Computed values

Compound, Symmetry, System, Method, Mean electron mass [electron masses]
CdClI, P21/m, "+3.6% uniaxial strain along [001], other dimensions held", HSE06+D3, 0.33